We ran HSE06 on r2SCAN geometries on an O atom (bonded to 4 In; 3.27 Å from the defect) at an O vacancy (charge +2; the missing O was bonded to 4 In; nearest metals In at 2.1 Å, In at 2.1 Å, In at 2.6 Å, In at 3.0 Å and In at 3.5 Å) in glassy In2O3 (remark: such values missed their lab check; a learned potential made the glass) and found that its NQCC C_Q for ¹⁷O is 2.55 MHz.
We ran RPBE on Pt_6 cluster on the clean NiAl(110) surface (lowest-energy structure found, unreacted with the surface) (remark: the same calculation in r2SCAN+rVV10 missed its lab check; a larger cell may hold a lower, longer shape; rests on an intact structure that is metastable against reacting with the surface) and found that its single-atom removal energy, referenced to an isolated adatom on the surface is 0.21 eV.
When the aqueous cleavage of the W-O bond of WO2(OH)-OWO2OH (a cluster model of WO3) by HF (2 further explicit waters, etchant at 1 mol/L, a path on which the metal first binds the new group) is calculated with ωB97M-V/SMD//B3LYP-D4 (remark: this method missed its lab check; includes the metal's uptake of water; the metal may hold too few waters; forms with a further bridge, which can be much lower, were left out), the electronic complexation energy (reactant complex minus separated reactants) is -79.3 kJ/mol, the electronic energy of TS1 (W–F bond formation and H transfer) relative to the separated reactants is -69.9 kJ/mol, the electronic energy of INT1 (scissile bond intact, new group other than water bound to the metal) relative to the isolated reactants is -115.9 kJ/mol, the TS2 electronic energy (2 × H transfer, vs. free reactants) is -61.1 kJ/mol, the electronic energy, with respect to the isolated reactants, of the second intermediate with the bond unbroken and a new group other than H2O bound to the metal centre is -106.0 kJ/mol and the electronic energy of the post-reaction complex with respect to the separated reactants is -93.4 kJ/mol.
We ran r2SCAN molecular dynamics on the P recoil in gallium phosphide (GaP) (space group F-43m) (144-atom simulation box at 0 K, one trajectory at recoil energy 39.1 eV, 4 bonded Ga neighbours, knock-on along [0.32 -0.48 1] at 26° to the direction towards one of them, Ga atom 2.1 Å forward along the recoil axis and 1.0 Å off it) (remark: may be off, as a trajectory didn't conserve energy well) and found that its E_kin of the PKA at 3.63 fs is 36.23 eV, its E_kin of the PKA at 5.15 fs is 32.58 eV, its E_kin of the PKA at 7.63 fs is 23.57 eV, its E_kin of the PKA at 11.66 fs is 18.46 eV, its E_kin of the PKA at 17.68 fs is 21.01 eV and its E_kin of the PKA at 25.81 fs is 17.26 eV.
We ran r2SCAN on r2SCAN+rVV10 geometries on a Hf atom (in C6H18HfN3; bonded to 3 N, and to As of the surface) of the adsorbed product of the step Hf(NMe2)4 → Hf(NMe2)3* + NMe2* on clean InAs(110) surface (adsorbed at a surface density of 0.64 × 10¹⁴ per cm²) (remark: the product may have lower forms) and found that its Bader charge on Hf in the ground state is 2.19 e, its Bader charge on Hf in the core-hole state, including the charge of the hole is 2.09 e and its change in adsorbate Bader electron population from the ground state to the core-hole state (overestimates electron transfer) is 0.38.
When a surface Hf atom (bonded to 5 O, and to O of the adsorbate; 1.8 Å below the adsorbate-free surface's top heavy atom) beside reacted acetylacetone (enol) (split into C5H7O2 (on Hf) and H (on O)) on bare a-HfO2 surface (adsorbed at a surface density of 0.84 × 10¹⁴ per cm²) is calculated with r2SCAN ΔSCF on r2SCAN+rVV10 geometries (remark: its lab check passed, but had no case like this; one small patch, and a learned potential made the glass; other products may be lower; less sure for a transition metal in a compound), the Hf 4f7/2 BE shift from the substrate signal is 0.32 eV, the initial-state contribution to the Hf 4f7/2 core-level shift relative to the substrate peak is 0.29 eV and the Hf 4f7/2 core-level shift from the substrate line (final-state part only) is 0.03 eV.
We ran RPBE//rev-vdW-DF2 on HCO adsorbed on Ru(0001) precovered with 1.3 hfac per nm² (1.59 nm² cell, hfac: hexafluoroacetylacetonate) (remark: the same calculation in rev-vdW-DF2 missed its lab check on clean surfaces; an adsorbed state may be short-lived; the clean surface's cell may differ in width) and found that its change in adsorption energy relative to the clean surface (positive = weaker binding) is 0.01 eV.
When the band of the Si-O stretch of OH bonded to Si (mixed with the bend of OH bonded to Si; motion of the slab's own bonds; 6 modes per cell) at the reacting site before the step O-H* + SiMe3(OEt) → O-SiMe2(OEt)* + CH4 on hydroxylated α-cristobalite SiO2(101) (single silanols, 4.9 OH/nm²) (1.6 nm² per periodic cell) is calculated with GGA-PBEsol (remark: not checked against measurements; rough, from few k-points), the in-plane IR intensity per cell (x + y) is 790 km/mol.
We ran rev-vdW-DF2 on r2SCAN+rVV10 geometries on the reaction La-O + H2O → La-OH + H-O of one molecule with one La-O bond in La2Hf2O7 with an amorphous structure (one 2.5 Å bond taken as a low-product site, its attacked La bound to 7 O and its leaving O bound to 2 Hf and 1 La at 105° and 108° to the bond) (remark: the same calculation in r2SCAN+rVV10 missed its lab check on reaction energies; a learned potential made the glass; other bonds change too; the search is unsure in glasses with a metal; the attacked bond doesn't fully break; the energy may include a settling of the glass) and found that its reaction energy relative to the gas-phase molecule and the pristine glass (negative = exothermic) is -1.55 eV.
We ran G0W0@ωB97X-D3(BJ)//ωB97X-D3(BJ) on gaseous Al(iPr)3 (name: triisopropylaluminium) (remark: not checked against measurements) and found that its negative of the energy of occupied level 8 relative to vacuum, counted from the highest, degenerate levels grouped is 15.5 eV, its negative of the energy of occupied level 9 relative to vacuum, counted from the highest, degenerate levels grouped is 18.8 eV, its negative of the energy of occupied level 10 relative to vacuum, counted from the highest, degenerate levels grouped is 22.1 eV and its negative of the energy of occupied level 11 relative to vacuum, counted from the highest, degenerate levels grouped is 24.4 eV.
We ran LAK on r2SCAN+rVV10 geometries on HfS2, P-3m1 phase, with 4.17% of Hf replaced by Nb (6.2 × 10^20 cm^-3) (bulk layered crystal, periodic array of neutral dopants, at the undoped r2SCAN+rVV10 lattice, site symmetry 2/m, no spin-orbit coupling) (remark: not checked against measurements; another form is close in energy, and other methods may prefer it) and found that its change in VBM energy due to doping, with the host atom cores as reference is -0.005 eV, its spectral weight retained by the valence band edge is 100 %, its Nb character of the VBM is 0.0 %, its valence band edge spin splitting (minority minus majority) is 0.001 eV, its ΔE_CBM (doped minus undoped, host cores aligned) is -0.118 eV and its unfolded weight at the conduction band edge Ec is 50 %.
When the reaction PH2C(CH3)3(g) → PHC(CH3)3* + H* (dissociative adsorption; PHC(CH3)3 goes to the Ga atom and H to the As atom) at two bonded surface atoms (bare Ga and bare As) on clean GaAs(111)A-2×2 (1.66 nm² cell) is calculated with transition-state theory on ωB97M-V//r2SCAN+rVV10 (remark: r2SCAN+rVV10 missed its lab check on barriers), the base-10 logarithm of the rate constant (s⁻¹) at 400 °C, with the adsorbed state as the initial state is 1.4, the base-10 logarithm of the rate constant (s⁻¹) at 550 °C, with the adsorbed state as the initial state is 3.5 and the base-10 logarithm of the rate constant (s⁻¹) at 700 °C, with the adsorbed state as the initial state is 5.0.
When a C atom (in C3H9Si; bonded to 3 H and Si; one of 3 alike) of reacted SiMe3Cl (split into C3H9Si (on O) and Cl (on Ga)) on hydroxylated (010) surface of β-Ga2O3 with OH densities of 5.8 nm⁻² (terminal) and 5.8 nm⁻² (bridging) (adsorbed at a surface density of 0.73 × 10¹⁴ per cm²) is calculated with r2SCAN on r2SCAN+rVV10 geometries (remark: other products may be lower), the Bader charge on C in the ground state is -0.75 e, the Bader charge on C in the core-hole state, including the charge of the hole is -1.41 e, the change in adsorbate Bader electron population from the ground state to the core-hole state (overestimates electron transfer) is 0.09 and the highest minus lowest initial-state C 1s core-level shift (CLS) among like atoms is 0.19 eV.
When tantalum incorporated on the titanium sublattice in titanium diboride (TiB2) (space group P6/mmm) (element-rich limits at μi = μi(pure element) or where a vacancy formation energy reaches zero, other compounds neglected) is calculated with RPBE on r2SCAN geometries (remark: not checked against measurements; may not be converged with the cell's size), the Ta impurity formation energy in the Ti-rich limit, referenced to bulk Ta is 0.71 eV and the Ta impurity formation energy in the B-rich limit, referenced to bulk Ta is -2.39 eV.
When the reaction Sr* + 2 F* + 2 pyridine(g) → Sr vacancy + SrF2(py)2(g) (py = pyridine) at a top Sr atom (originally bonded to 7 F) on SrF2(111) (1.29 nm² cell) is calculated with ωB97M-V//r2SCAN+rVV10 (remark: not checked against measurements), the overall reaction energy per atom removed is 5.03 eV.
We ran PBEsol + harmonic transition-state theory on rescaled r2SCAN geometries and vibrations on migration of the fluorine interstitial in titanium tantalum nitride (TiTaN2) (space group I4_1/amd) (slowest diffusion direction, almost isotropic) (remark: not checked against measurements; the real crystal is probably full of vacancies, unlike this ideal one; most of the impurity would be trapped at vacancies, so a measured diffusivity would be lower) and found that its log10 of the diffusion coefficient in m²/s at 100 °C is -18.7, its log10 of the diffusion coefficient in m²/s at 400 °C is -13.5, its log10 of the diffusion coefficient in m²/s at 800 °C is -11.1, its activation energy for diffusion from the Arrhenius slope at 400 °C is 0.86 eV and its log10 D0 (D0 in m²/s, T = 400 °C) is -7.1.
When a C atom (bonded to H, O and 2 C) of intact adsorbed iPrOH on bare Pt(111) (coverage 0.94 per nm²) is calculated with RPBE ΔSCF on r2SCAN+rVV10 geometries, the C 1s core-level binding energy relative to EF (calibrated against one experimental peak) is 285.70 eV.
When the reaction AlH3(N(CH3)3)* → AlH3* + N(CH3)3* on Al-terminated RuAl(100) precovered with 3.1 (Cp) per nm² (slab cell with a surface area of 1.61 nm²) is calculated with harmonic transition-state theory on optB88-vdW//rev-vdW-DF2 (remark: the same calculation in rev-vdW-DF2 missed its lab check on clean surfaces' barriers; no saddle, and the path may rise further; may be too fast, as any rise to the separated fragments isn't counted), the 200 °C forward rate constant, log10(k/s⁻¹) is 6.3, the 300 °C forward rate constant, log10(k/s⁻¹) is 7.7, the 400 °C forward rate constant, log10(k/s⁻¹) is 8.7 and the log10 of the reactive uptake coefficient at 300 °C, excluding site blocking by the layer is -0.6.
When wurtzite-structure AlN containing 8.33 at.% magnesium and 8.33 at.% silicon relative to total cations ((0001) film, in-plane biaxial strain 0%, a single quasi-random Al40Mg4Si4N48 configuration, best (lowest) unconstrained path found for reversing P in 48 f.u.) is calculated with HSE06 on r2SCAN+rVV10 geometries, the theoretical band gap (at the transition state) is 4.60 eV.
When selenium incorporated on the nitrogen sublattice in wurtzite aluminum nitride (space group P6_3mc) (charge 0, spin 1/2, about Cs symmetry, nucleus: Al with 4 N at 1.90 to 1.92 Å and 1 Al at 2.64 Å, 2.64 Å from the atom with the most spin, mean of 2 alike) is calculated with PBEsol on HSE06 geometries, the quadrupole coupling constant CQ(²⁷Al) is 2.05 MHz and the spin density integrated over the atom's Voronoi cell is 0.091 electrons.
When MoOCl3 on O-precovered Mo(110) (10.7 O/nm²) (slab cell with a surface area of 1.12 nm²) is calculated with rev-vdW-DF2 (remark: this method missed its lab check on clean surfaces; the layer rearranges into a higher form than its reference, and a lower one may exist; an adsorbed state may be short-lived; it may split as it lands; a ligand has nearly left the adsorbed molecule; the layer has a lower arrangement that the search missed), the adsorption energy, with more negative values meaning stronger binding is -3.18 eV and the change in adsorption energy relative to the clean surface (positive = weaker binding) is 2.19 eV.
We ran HSE06 hybrid DFT on the vacancy-fluorine pair (V_Si–F_i) in 4H-silicon carbide (space group P6_3mc) (hexagonal Si site, spin moment 1 μB in charge state 0 and 2 μB in charge state -1) (remark: the spin is unsure; may be a broken-symmetry spin state; such barriers missed their lab check, and real ones can be far lower) and found that its ΔEb for electron capture, q = 0 (classical, from potential energy curves along the configuration coordinate) is 1.86 eV, its electron capture barrier from Marcus theory (initial charge state 0) is 0.78 eV and its Marcus activation energy for hole capture by the defect in charge state -1 is 2.06 eV.
When the etch step (*N)2(*NH)Si(NH2) + HF(g) + H2O(g) → (*N)(*NH)SiF(NH2) + *NH + H2O(g) (HF breaking the Si-N back bond (to *N), with H2O as the proton's relay) on amorphous Si3N4 with NH2 and NH surface densities of 4.3 and 4.3 nm⁻² (scission of the 1.81 Å bond at the Si with starting Si-N bonds of 1.71, 1.71, 1.81 and 1.85 Å, in-plane cell area 1.16 nm²) is calculated with transition-state theory on rev-vdW-DF2//r2SCAN+rVV10 (remark: r2SCAN+rVV10 missed its lab check on barriers; a lower path may exist; its edge-sharing tetrahedra may be unusually reactive; one patch of a glass that a learned potential made; one site of one small amorphous model; the surface is metastable, as it has a lower form), the log10 of the forward rate constant (s⁻¹) at 25 °C, starting from the adsorbed reactant is -8.7, the log10 of the forward rate constant (s⁻¹) at 250 °C, starting from the adsorbed reactant is 0.5 and the log10 of the forward rate constant (s⁻¹) at 600 °C, starting from the adsorbed reactant is 5.4.
When a near-interface N-Al3 dangling bond for Al2O3 on Al0.25Ga0.75N(0001) (1.1 Å into the Al0.25Ga0.75N from interface 2, the N face, (000-1), of Al0.25Ga0.75N against Al2O3, total charge 0, reaction: N• + H2 → N-H + H) is calculated with r2SCAN+rVV10 (remark: one path at one site in one model; not checked against measurements), the reaction energy from isolated reactants to isolated products is -0.16 eV.